Calculated properties

compound; symmetry; case; method; E(ε) − E(0) [meV per atom]; ⟨σ∥⟩ (tension positive) [GPa]
rutile SnO2; P42/mnm; -1.5% biaxial strain in the (001) plane; rigid-ion Morse (force field); 7.067; -6.430
zinc blende ZnSe; F4̄3m, No. 216; (111) plane strained biaxially by -1%; Stillinger-Weber (force field); 1.553; -1.098